Calculated properties

Q: What does PBEsol ΔSCF on r2SCAN+rVV10 geometries give for a Hf atom (in C8H24HfN4; bonded to 4 N, and to Cl of the surface) of reacted Hf(NMe2)4 (turned into C8H24ClHfN4 (with Cl from the slab, on Si)) on Cl/Si0.5Ge0.5(100)-(2×1) with two Cl per dimer, one on each atom (coverage 0.82 per nm²) (remark: not checked against measurements; one random arrangement of the alloy; other products may be lower; less sure for a transition metal in a compound)?
A: The core-level Hf 4f7/2 binding-energy shift (relative to Hf bonded to 4 N in gaseous Hf(NMe2)4) is 0.44 eV.

Task: estimate the DD-PBE0 result for oxygen vacancy in amorphous mixed In–Si oxide, metal ratio In:Si = 5:1 (remark: a learned potential made the glass; not checked against measurements).
Answer: standard deviation over sites of the lowest single-hop barrier (charge +2, the vacancy moves) 0.44 eV

Q: What does HSE06 + one-dimensional multiphonon theory give for Ge substituting for Si (GeSi) in sinoite (Si2N2O) (net spin 1 μB at charge -1 and 0 μB at charge -2) (remark: one charge is never the lowest (negative U); it has rearranged away from the named sites; the same atoms are lower as another defect; one vibration describes it poorly; depends on where the coupling is taken; such values missed their lab check badly, and real capture can be far faster)?
A: The direct multiphonon capture cross-section at 300 K (electron capture at charge -1) is 9.7e-19 cm², the direct multiphonon capture cross-section at 150 K (electron capture at charge -1) is 8e-21 cm², the direct multiphonon capture cross-section at 450 K (electron capture at charge -1) is 7.5e-18 cm², the direct multiphonon capture coefficient at 300 K (electron capture at charge -1) is 1.7e-11 cm³/s and the activation energy of the capture cross-section near 300 K (electron capture at charge -1) is 0.15 eV.

Task: estimate the rev-vdW-DF2 result for the band of the rock of CH3 bonded to Pt (mixed with the bend of CH bonded to two C and Pt; 6 modes per cell) at the reacting site after the step Pt(MeCp)Me3 → C9H15Pt* + H* (Pt(MeCp)Me3 dissociates at a C-H bond of the ring's methyl) on Ir(111), with a quarter layer of O in fcc hollows (2×2) (1.0 nm² cell) (remark: such values missed their lab check in r2SCAN+rVV10; the product may have lower forms).
Answer: harmonic wavenumber (intensity-weighted mean) 847 cm-1

Q: What does r²SCAN give for N1 Nb1 (space group Fm-3m) (under a constant hydrostatic pressure of 8 GPa, in shear on (110) along [1-10], other stresses relaxed, stress and strain counted from the hydrostatic state) (remark: not checked against measurements; in r2SCAN the structure is unstable, or nearly so, even before it's strained; earlier instabilities weren't tested)?
A: The ideal shear strength (first peak of the true stress) is 30.1 GPa and the engineering shear strain at the peak stress is 17.5 %.

Task: estimate the HISS result for an interface-adjacent H interstitial in the HfO2/GaAs(110) heterostructure (1.9 Å into the GaAs from interface 2, the lower (110) face of GaAs against HfO2, bonded to 1 As + 1 Ga at charge +1, bonded to 1 Ga at charge -1) (remark: one site in one model; includes a wider rearrangement of the stack; not converged with the cell's size; its depth differs with its charge; the same calculation in HSE06 missed its lab check).
Answer: effective correlation energy U (charge 0) -1.05 eV

Q: What does CCSD(T) with measured sublimation enthalpies and rev-vdW-DF2's formation energy of the solid give for the reaction Ru(chd)(CO)3(g) + AlH(CH3)2(g) → RuAl(s) + 1/2 chd(g) + 1/2 C6H6(g) + 3 CO(g) + 2 CH4(g) (chd: 1,3-cyclohexadiene)?
A: The reaction enthalpy at 298 K is -1.17 eV.

Q: What does r2SCAN on r2SCAN+rVV10 geometries give for a Hf atom (bonded to 4 N, and to N of the surface) of intact adsorbed Hf(NEtMe)4 on bare TiN(100) surface (coverage 0.56 per nm²)?
A: The Bader charge of Hf (ground state) is 2.31 e, the Bader charge of Hf (with the core hole, counting its charge) is 2.08 e and the adsorbate's gain of Bader electrons with the core hole (which overstates the charge transfer) is 1.01.

Task: estimate the RPBE result for Al3 Ni2 (space group P-3m1) (D513 structure, in tension along [2-1-10], other stresses relaxed) (remark: the same calculation in r2SCAN missed its lab check; in r2SCAN an instability sets in before the peak).
Answer: ideal tensile strength (first peak of the true stress) 22.3 GPa

Q: What does r2SCAN-D4/SMD//B3LYP-D4 with no outer waters give for the aqueous conversion of [Ga(C5H7NO4)(H2O)3]⁺ (octahedral, singlet, ligand bound by 1 amine N and 2 carboxyl O) to [Ga(C5H8NO4)(OH)(H2O)3]⁺ (octahedral, singlet, ligand bound by 1 amine N and 1 carboxyl O, protonated at carboxyl O) (balanced by liquid water; ligand, in any protonation state: L-glutamate) (remark: not checked against measurements)?
A: The standard Gibbs energy change at 25 °C is 0.0 kJ/mol.

Q: What does r²SCAN give for an O atom (bonded to 1 In and 3 Zn; 3.97 Å from the defect) at interstitial H (charge +1; as a hydroxyl; nearest metals Zn at 2.4 Å, Ga at 2.6 Å, Zn at 2.6 Å, Zn at 2.7 Å and In at 2.8 Å) in a-InGaZnO (In:Ga:Zn = 5:1:6) (remark: such values missed their lab check; a learned potential made the glass)?
A: The quadrupole coupling C_Q of ¹⁷O is -2.24 MHz and the field-gradient asymmetry η is 0.87.

Q: What does r²SCAN give for interstitial Mn in RuSi (space group Pm-3m) (remark: not checked against measurements; it pushes an atom of Si off its site)?
A: The solution energy (against bulk Mn) is 6.36 eV.

Q: What does PBEsol on HSE06 geometries give for an Ag–Sn defect pair (AgZn–SnZn) in O1 Zn1 (charge +2, spin 1/2, about C1 symmetry, nucleus: Zn with 4 O at 1.96 to 1.98 Å, 3.44 Å from the atom with the most spin)?
A: The quadrupole coupling eQVzz/h of ⁶⁷Zn is 2.24 MHz and the net spin on the atom (in its Voronoi cell) is 0.009 electrons.

Q: What does DD-PBE0 on HSE06 geometries give for an Y–H defect pair (Y_Hf–H_i) in ferroelectric orthorhombic HfO2 (charge -1, spin 1/2, about C1 symmetry, nucleus: Y with 7 O at 2.19 to 2.36 Å and 1 H at 2.39 Å, part of the defect, 2.39 Å from the atom with the most spin) (remark: this charge is never the stable one; the electron may be partly the host's own; the isotropic part lacks core polarization)?
A: The isotropic ⁸⁹Y hyperfine coupling a is 4.79 MHz and the axial ⁸⁹Y hyperfine coupling b (A∥ = a + 2b) is 0.09 MHz.

Task: estimate the r²SCAN result for a Ga atom (bonded to 5 O; 3.98 Å from the defect) at interstitial H (charge -1; as H on metal; nearest metals Ga at 1.7 Å, Zn at 1.8 Å, Ga at 2.7 Å, Ga at 3.1 Å and In at 3.2 Å) in a-InGaZnO (In:Ga:Zn = 2:3:1) (remark: such values missed their lab check; a learned potential made the glass; usually not the lowest form at this charge; the sign means little, as η is near 1).
Answer: quadrupole coupling C_Q of ⁷¹Ga 6.8 MHz and field-gradient asymmetry η 0.91

Task: estimate the DD-r2SCAN result for a F–Nb defect pair (FO–NbZr) in monoclinic ZrO2 (in its lowest form at each charge) (remark: the supercell may bias an open shell's anisotropy; not checked against measurements).
Answer: lowest principal value of the elastic dipole (positive if it expands the crystal) (charge 0) -1.1 eV, middle principal value of the elastic dipole (positive if it expands the crystal) (charge 0) 1.7 eV and highest principal value of the elastic dipole (positive if it expands the crystal) (charge 0) 4.1 eV

Task: estimate the r2SCAN+rVV10 result for the reaction N-H* + InEt3 → N-InEt2* + C2H6 (first ligand exchange) on β-Si3N4(0001) functionalized with 6.0 NH2 and 6.0 NH per square nanometer (1.50 nm² cell).
Answer: highest occupied level of the slab (before the step, relative to vacuum) -4.24 eV, lowest unoccupied level of the slab (before the step, relative to vacuum) -0.54 eV and change in the cell's outward dipole (at the transition state, from the surface before the step) -0.19 e Å

Task: estimate the PBEsol on HSE06 geometries result for Mg on Ga's site next to Mg on Ga's site in beta-Ga2O3 (space group C2/m) (charge 0, spin 1, on the Ga site with 4 O at a mean 1.84 Å and the Ga site with 6 O at a mean 2.00 Å, about C1 symmetry, nucleus: O with 2 Ga at 1.90 to 2.05 Å and 1 Mg at 1.99 Å, 3.17 Å from the atom with the most spin).
Answer: isotropic ¹⁷O hyperfine coupling a -17.4 MHz, axial ¹⁷O hyperfine coupling b (A∥ = a + 2b) -40.2 MHz, quadrupole coupling eQVzz/h of ¹⁷O -5.84 MHz and net spin on the atom (in its Voronoi cell) 0.523 electrons

Task: estimate the r2SCAN+rVV10 result for the etch step (*O)2Si(OH)2 + H2O(g) → (*O)Si(OH)3 + *OH (H2O breaking the Si-O back bond; once the site has reacted with 1 H2O) on amorphous SiO2 with a free OH density of 1.4 nm⁻² (at the Si that starts bonded to O at 1.61, O at 1.63, O at 1.63 and O at 1.64 Å, whose 1.61 Å bond breaks, 1.45 nm² cell) (remark: one patch of a glass that a learned potential made; one site of one small amorphous model; the surface is metastable, as it has a lower form).
Answer: zero-point correction to the activation barrier (from the adsorbed state) -0.07 eV, zero-point correction to the transition-state energy (relative to the separated reactants) 0.04 eV, zero-point correction to the adsorption energy before reaction 0.11 eV and zero-point correction to the reaction energy (from the separated reactants to the product) 0.07 eV

Q: What does HSE give for Be on B's site next to a vacancy of As in cubic BAs (space group F-43m) (in its lowest form at each charge) (remark: not checked against measurements)?
A: The relaxation volume (charge 0) is -2.4 Å³, the slope of the formation energy with tensile biaxial strain in the (001) plane (charge 0) is 33 meV/%, the slope of the formation energy with tensile strain under uniaxial stress along [110] (charge 0, minimum over orientations) is -9 meV/% and the slope of the formation energy with tensile strain under uniaxial stress along [110] (charge 0, maximum over orientations) is 41 meV/%.

Q: What does HSE give for interstitial O near the interface of amorphous Al2O3 on amorphous SiO2 (4.7 Å into the amorphous Al2O3 from interface 1, bonded to 2 Al + 1 O at charge +1, bonded to 3 Al at charge -2, Fermi level at the VBM of amorphous Al2O3, against O2 molecules) (remark: one site in one model; includes a wider rearrangement of the stack; the defect moves or rebonds away from this site; not converged with the cell's size; its depth differs with its charge; not checked against measurements)?
A: The formation energy (charge -2) is 4.28 eV.

Task: estimate the HSE06 on r2SCAN geometries result for O_i at the ⟨c⟩ screw threading dislocation core in Al1 N1 (space group P63mc) (Burgers vector [0001], line along [0001], lowest core structure found, one defect per 10.0 Å of line) (remark: the same calculation in r2SCAN missed its lab check in Si).
Answer: binding energy to the dislocation (positive if they attract, Fermi level 1.8 eV above the valence band) 6.73 eV and binding energy to the dislocation (positive if they attract, Fermi level 3.94 eV above the valence band) 5.81 eV

Q: What does rev-vdW-DF2 give for the band of the symmetric Mo-Cl stretch of Cl bonded to Cu and Mo (one mode per cell) at the reacting site after the step MoO2Cl2 → MoOCl2* + O* on clean (111) surface of copper (0.9 nm² cell) (remark: not checked against measurements; the product may have lower forms)?
A: The infrared intensity (per cell, field normal to the surface) is 5.6 km/mol.

Q: What does detailed balance with unit sticking on optB88-vdW//rev-vdW-DF2 give for CH2NH on Al-terminated NiAl(100) (remark: the same calculation in rev-vdW-DF2 missed its lab check on binding energies)?
A: The log10 of the desorption rate constant in s⁻¹ (200 °C) is -12.3, the log10 of the desorption rate constant in s⁻¹ (300 °C) is -7.0 and the log10 of the desorption rate constant in s⁻¹ (400 °C) is -3.4.

Q: What does HSE06 on r2SCAN geometries give for an In atom (bonded to 6 O at 2.03 to 2.61 Å) in amorphous ternary oxide containing indium and zinc in a mole ratio of 2 to 1 (defect-free, quenched sample 8) (remark: such values missed their lab check, which had only other elements; a learned potential made the glass)?
A: The quadrupole coupling C_Q of ¹¹⁵In is -301 MHz.

Q: What does rev-vdW-DF2 give for the reaction Mo(CO)6(g) + 8 SiHCl3(g) → MoSi2(s) + 6 SiCl4(g) + 6 CO(g) + 4 H2(g) (remark: this method missed its lab check, putting depositions too far uphill)?
A: The electronic reaction energy is 3.68 eV, the reaction free energy with each gas at 1 bar (200 °C) is -0.60 eV, the reaction free energy with each gas at 1 bar (300 °C) is -1.39 eV and the reaction free energy with each gas at 1 bar (400 °C) is -2.17 eV.

Task: estimate the HSE06 on r2SCAN geometries result for an In atom (bonded to 6 O at 2.15 to 2.28 Å) in amorphous ternary oxide containing indium and gallium in a mole ratio of 1 to 2 (defect-free, quenched sample 4) (remark: such values missed their lab check, which had only other elements; a learned potential made the glass).
Answer: quadrupole coupling C_Q of ¹¹⁵In -114 MHz

Q: What does binary-encounter-Bethe (BEB) theory on G0W0 levels//ωB97X-D3(BJ) give for gaseous WOCl4(C2H4) (name: tetrachloro(ethylene)oxotungsten) (remark: not checked against measurements)?
A: The peak total electron-impact ionization cross section is 24.9 Å² and the electron energy at the peak of the ionization cross section is 72 eV.

Task: estimate the B3LYP-D4/C-PCM result for the third transition state in the aqueous cleavage of the Si-N bond of SiCl(OH)2-NHSiH3 (a cluster model of nitride with leftover Cl) by HF with H3PO4 (3 further explicit waters, etchant at 1 mol/L, its parts already together, associative path; at this point: Si-F forms and 2 H transfers).
Answer: Si-N distance (bond to the leaving group) 1.876 Å, magnitude of the imaginary frequency 122 cm-1, Si-F distance (forming bond) 2.358 Å and angle between the forming bond and the bond to the leaving group 178 degrees

Task: estimate the r2SCAN ΔSCF on r2SCAN+rVV10 geometries result for a surface O atom (bonded to H and 3 La; 0.3 Å below the adsorbate-free surface's top heavy atom; one of 2 alike) beside reacted SiCl4 (split into Cl3Si (on O) and Cl (on La)) on hydroxylated hexagonal La2O3(0001), with 10.0 OH per nm² (coverage 0.83 per nm²) (remark: its lab check passed, but had no case like this; one of several forms of this termination; the surface is metastable, as it has a lower form; the substrate's O line converged slowly; other products may be lower; a little less sure, as it converged slowly).
Answer: core-level O 1s binding-energy shift (relative to the substrate's own line) 2.10 eV and final-state (screening) part of the O 1s shift (relative to the substrate's own line) 1.39 eV

Q: What does PBEsol ΔSCF on HSE06 geometries give for an O atom (bonded to 1 Si at 1.60 Å and 1 P at 1.61 Å with an angle of 146°; bonded to the added P; 2.9 Å into the amorphous SiO2 from the interface) at a Si dangling bond (backed by three O) with P in place of the Si (charge 0; 4.3 Å into the amorphous SiO2 from the interface) in a stack of SiO2 on Si(110) (remark: atoms' shifts narrowly missed their lab check; one small model of the interface)?
A: The core-level O 1s binding-energy shift (relative to the mean line inside the amorphous SiO2 without the defect) is -0.08 eV, the initial-state part of the O 1s shift (relative to the mean line inside the amorphous SiO2 without the defect) is 0.27 eV and the final-state (screening) part of the O 1s shift (relative to the mean line inside the amorphous SiO2 without the defect) is -0.35 eV.

Q: What does CCSD(T)//ωB97X-D3(BJ) give for the gas-phase formation of GeF4 and H2 from GeHF3 and HF by protonolysis?
A: The reaction enthalpy at 298 K is -34.4 kJ/mol.